Calculated properties

LDA gives VW₄S₆Se₄ (P3m1) a density of states within about 0.4 eV of the Fermi level of 0.507 states/eV per atom, a spin polarisation near the Fermi level of 0.75 % and a largest spin moment on one atom of 0.400 μB.